{"compound": "hexagonal CsLiS(11-20)", "space_group": "No. 194", "system": "6.4 Å thick film", "method": "DFT-r2SCAN", "E_surf [J m⁻²]": 0.35}
{"compound": "monoclinic Ga2S3(010)", "space_group": "No. 9", "system": "13.1 Å thick film", "method": "PET-OMat-S (machine-learned potential)", "E_surf [J m⁻²]": 0.40}
{"compound": "TiGe2O6", "space_group": "C2", "system": "(001) surface, 17.3 Å film", "method": "revPBE", "remark": "doubtful: it includes the strain energy of another functional's geometry", "E_surf [J m⁻²]": 0.76}
{"compound": "zinc-blende AlAs(110)", "space_group": "No. 216", "system": "6.1 Å thick film", "method": "DFT-PBEsol", "remark": "doubtful: it includes the strain energy of another functional's geometry", "E_surf [J m⁻²]": 0.85}
{"compound": "In2GaP3", "space_group": "I-4m2", "system": "(100) surface, 8.1 Å film", "method": "DFT-r2SCAN", "remark": "doubtful: it includes the strain energy of another functional's geometry", "E_surf [J m⁻²]": 0.75}
{"compound": "antifluorite Mg2Ge(111)", "system": "11.0 Å thick film", "method": "DFT-r2SCAN", "E_surf [J m⁻²]": 0.66}
{"compound": "B2 RhAl(110)", "system": "8.5 Å thick film", "method": "DFT-PBEsol", "remark": "doubtful: it includes the strain energy of another functional's geometry", "E_surf [J m⁻²]": 2.12}
{"compound": "monoclinic ordered In0.25Ga0.75P(010)", "space_group": "No. 8", "system": "5.9 Å thick film", "method": "DFT-PBEsol", "E_surf [J m⁻²]": 0.85}